HCHO* -> CH₂* + O* on PtSi(011) with Si termination, in the b < a < c setting | optB88-vdW//rev-vdW-DF2 (remark: not checked against measurements; the surface itself rearranges) | reaction energy (each species adsorbed separately): 0.14 eV
a-Si₂N₂O with NH₂, OH and NH surface densities of 1.7, 3.4 and 3.4 nm⁻², reaction N-H* + SiH4 → N-SiH3* + H2, slab cell with a surface area of 1.18 nm² | ωB97M-V//r2SCAN+rVV10 (remark: not checked against measurements; its edge-sharing tetrahedra may be unusually reactive; one patch of a glass that a learned potential made; the slab has a lower form) | reaction energy (from the separated reactants to the adsorbed products): -0.52 eV | reaction energy (from the separated reactants to the separated products): -0.45 eV | desorption energy of the gaseous product: 0.07 eV
Me-amd* + SiH* formation from SiHN(C(CH₃)(NCH₃))(CH₃)* on a (111)-oriented Ni surface, Me-amd: N,N'-dimethylacetamidinate | RPBE//rev-vdW-DF2 (remark: not checked against measurements) | reaction energy (each species adsorbed separately): -0.02 eV
a-Si₄O₅N₂, reaction Si-N + H2O → Si-OH + H-N of one molecule with one Si-N bond, at one 1.84 Å bond picked for a low transition state and for a low product, with the attacked Si bonded to 3 O and 1 N, and the leaving N to 3 Si at angles of 110° and 142° to the bond | PBE0-D3(BJ) on r2SCAN+rVV10 geometries (remark: the same calculation in r2SCAN+rVV10 missed its lab check on reaction energies; a learned potential made the glass) | reaction energy (from the free gas and the empty glass, negative if favourable): -2.58 eV